Simulation summary

Within r²SCAN, Po3TeSe8 in C2, no. 5 (remark: doubtful: it includes the strain energy of another functional's geometry) is found to have a formation energy referenced to the C2 phases of TeSe2 and PoSe2 of 4.904 meV atom⁻¹.